{"compound": "Cu_Si at the Σ11 (113)[1-10] symmetric tilt grain boundary in CaF2-type NiSi₂", "system": "replacing the least crowded silicon atom, one solute atom for every 0.72 nm²", "method": "DFT-r2SCAN", "remark": "not checked against measurements", "energy change on moving the solute from a substitutional site in bulk NiSi₂ to the segregation site [eV]": 0.45}